Simulation summary

crystal & system & method & remark & Gibbs energy of the product complex relative to the separated reactants (25 °C) [kJ/mol] \\
\hline
Si–B scission in SiF$_3$–BH$_3$⁻ by HF$_2$⁻ in aqueous solution (cluster model for boron-doped Si) & 3 additional explicit water molecules, 1 M etchant, associative mechanism & PBE0-D3(BJ)/SMD//B3LYP-D4 & this method missed its lab check; continuum solvation is poor at so high a charge & -66.8 \\
wet-etch step in which H$_3$PO$_4$ in water breaks the Ta-O bond of the Ta$_2$O$_5$ cluster model TaO(OH)$_2$-OTaO(OH)$_2$ & 6 additional explicit H₂O, etchant at 1 mol L⁻¹, path starting with binding of the new group at the metal center & r2SCAN-D4/SMD//B3LYP-D4 & this method missed its lab check; includes the metal's uptake of water; the metal may hold too few waters; forms with a further bridge, which can be much lower, were left out & -99.1 \\